First-principles data

Pd$_2$Si (P-62m)
functional: DFT (r2SCAN)
density ρ: 9.45 g/cc
decomposition energy ΔE$_d$ (compound minus competing phases): -102 meV/atom
cohesive energy E$_c$: 4.97 eV/atom
DOS(E$_F$): 0.19 per eV per atom
measured: density 9.589 g/cm³ (Fe2P type, X-ray density)

Zr5Ir3 (P63/mcm)
functional: DFT (r2SCAN)
density ρ: 11.10 g/cc
decomposition energy ΔE$_d$ (compound minus competing phases): 10 meV/atom
cohesive energy E$_c$: 7.04 eV/atom
DOS(E$_F$): 0.83 per eV per atom

Hf$_3$AlC$_2$ MAX phase
functional: DFT (r2SCAN)
density ρ: 10.65 g/cc
decomposition energy ΔE$_d$ (compound minus competing phases): -1 meV/atom
cohesive energy E$_c$: 7.22 eV/atom
DOS(E$_F$): 0.22 per eV per atom
measured: density 10.65 g/cm³ (theoretical density from lattice parameters)

IrPt2 (Cmcm)
functional: DFT (r2SCAN)
density ρ: 21.61 g/cc
decomposition energy ΔE$_d$ (compound minus competing phases): 79 meV/atom
cohesive energy E$_c$: 6.08 eV/atom
DOS(E$_F$): 1.31 per eV per atom

Pr3NiTe (P21/m)
functional: DFT (r2SCAN)
density ρ: 6.85 g/cc
decomposition energy ΔE$_d$ (compound minus competing phases): 17 meV/atom
DOS(E$_F$): 0.93 per eV per atom

Ge(TeO$_3$)$_2$ (P2$_1$/c)
functional: DFT (r2SCAN)
density ρ: 5.10 g/cc
decomposition energy ΔE$_d$ (compound minus competing phases): -13 meV/atom
cohesive energy E$_c$: 4.15 eV/atom

BiGeTe$_3$ (R-3)
functional: r²SCAN+D4
density ρ: 6.41 g/cc
decomposition energy ΔE$_d$ (compound minus competing phases): -35 meV/atom

η2-CuAl (C2/m)
functional: DFT (r2SCAN)
density ρ: 5.49 g/cc
decomposition energy ΔE$_d$ (compound minus competing phases): -13 meV/atom
cohesive energy E$_c$: 3.98 eV/atom
DOS(E$_F$): 0.19 per eV per atom
measured: density 5.31 g/cm³ (η)

ordered Ge$_{0.125}$Si$_{0.875}$ (P-43m)
functional: DFT (r2SCAN)
density ρ: 2.73 g/cc
decomposition energy ΔE$_d$ (compound minus competing phases): 4 meV/atom
cohesive energy E$_c$: 4.57 eV/atom

cubic perovskite BaNbO$_3$
functional: DFT (r2SCAN)
density ρ: 6.70 g/cc
decomposition energy ΔE$_d$ (compound minus competing phases): -21 meV/atom
cohesive energy E$_c$: 6.51 eV/atom

TiAs (P6$_3$/mmc)
functional: DFT (r2SCAN)
density ρ: 5.90 g/cc
decomposition energy ΔE$_d$ (compound minus competing phases): -156 meV/atom
cohesive energy E$_c$: 4.84 eV/atom
DOS(E$_F$): 0.47 per eV per atom

ZnSc$_3$N$_2$ (P6$_3$/mmc)
functional: DFT (r2SCAN)
density ρ: 4.42 g/cc
decomposition energy ΔE$_d$ (compound minus competing phases): 97 meV/atom
cohesive energy E$_c$: 5.35 eV/atom
DOS(E$_F$): 0.50 per eV per atom